First-principles data

Ga2AlGe3As3O18 (space group P312), (0001) surface, against: Si | band alignment (HSE06, as a correction to r²SCAN+rVV10) | ΔE$_c$ vs Si (HSE06) -2.04 eV | energy barrier for hole transfer from silicon calculated with the HSE06 hybrid functional 5.02 eV | minimum band offset relative to silicon (HSE06) -2.04 eV